Crystal	System	Functional	Remark	C_Q(⁶⁷Zn) [MHz]
low-density a-InGaZnO4 model with ρ = 4.75 g·cm⁻³	Zn atom (bonded to 4 O; 3.94 Å from the defect) at interstitial H (charge -1; as a hydroxyl; nearest metals Ga at 2.4 Å, Zn at 2.6 Å, In at 2.6 Å, Ga at 3.0 Å and Ga at 3.1 Å)	LAK on r2SCAN geometries	such values missed their lab check; a learned potential made the glass; metals trap two of the electrons, and in HSE06 such forms are almost never as stable as charge +1; includes a lasting rearrangement of the glass	23.5
amorphous In-Ga-Zn oxide (In:Ga:Zn = 2:1:1)	Zn atom (bonded to 4 O at 1.89 to 2.13 Å), defect-free, quenched sample 5	HSE06 on r2SCAN geometries	such values missed their lab check; a learned potential made the glass	-26.9
amorphous In-Ga-Zn-O (In:Ga:Zn = 2:1:3)	Zn atom (bonded to 4 O at 1.98 to 2.08 Å), defect-free, quenched sample 1	LAK on r2SCAN geometries	such values missed their lab check; a learned potential made the glass	17.4
amorphous Ga-Zn mixed oxide with a molar Ga-to-Zn ratio of 2:1	Zn atom (bonded to 4 O at 1.90 to 2.03 Å), defect-free, quenched sample 1	LAK on r2SCAN geometries	such values missed their lab check; a learned potential made the glass	32.3